First-principles data

Compound; Symmetry; Theory; DOS at E_F [per eV per atom]
Nb12IrIn3; Pmmm, #47; r2SCAN meta-GGA; 0.94
YPt4Zn2Al; R-3m, #166; r2SCAN meta-GGA; 0.39
PtBi2Se; R-3m, #166; r2SCAN+rVV10; 0.42
CaAg4ZnIn2; R-3m, #166; r2SCAN meta-GGA; 0.34
LuOs3B2; P6/mmm; r2SCAN meta-GGA; 0.45
CaNi2Al8; Pbam; r2SCAN meta-GGA; 0.31
Ca2Pt3CuSi4; P-4m2; r2SCAN meta-GGA; 0.39
ordered Mg0.2Zn0.8Ga; C2/m, #12; r2SCAN meta-GGA; 0.24
RhAu2In2Bi2; C2/m, #12; r2SCAN meta-GGA; 0.37
Pd14PtIn; Amm2, #38; r2SCAN meta-GGA; 1.28
CeCoCd; Cmcm, #63; r2SCAN meta-GGA; 0.60
CaPd2Ge; Pnma, #62; r2SCAN meta-GGA; 0.37
BaScZn4; P6/mmm, #191; r2SCAN meta-GGA; 0.46
EuZnSb2; P4/nmm, #129; r2SCAN+rVV10; 0.34
Ca2N2Br; C2/c, #15; r2SCAN meta-GGA; 0.26
Tl2MnU2Se6; C2/m, #12; r2SCAN+rVV10; 0.21
Sc3MgZn4; I4/mmm, #139; r2SCAN meta-GGA; 0.40
Cr5Ir6Ga; Immm, #71; r2SCAN meta-GGA; 0.87
SrRhAlSi2; I-4m2, #119; r2SCAN meta-GGA; 0.27
In15Bi; P-6m2, #187; r2SCAN meta-GGA; 0.47
Ag5Te3; I4/mcm, #140; r2SCAN+rVV10; 0.15
Ca2InSbP; P21/m; r2SCAN+rVV10; 0.16
Cu15Si4; I-43d; r2SCAN meta-GGA; 0.20
Y3Au2Ge4; C2/m; r2SCAN meta-GGA; 0.40